Task: estimate the DFT (LDA) result for Mg3CdSSeTe2 (Cm) (at 3 GPa).
Answer: calculated band gap 1.5 eV

Task: estimate the DFT (r2SCAN) result for BaGe₂F₆ (Immm, #71).
Answer: E_f -2.7 eV/atom

Q: What does DFT (PBEsol) give for Fr3CsPt2H4 (Amm2)?
A: The E_f is -0.3 eV/atom.

Task: estimate the hybrid DFT (HSE06) result for SnLu₂ (P6₃/mmc, #194).
Answer: D(E) averaged from about 0.2 eV below to about 0.2 eV above E_F 1.082 states/eV per atom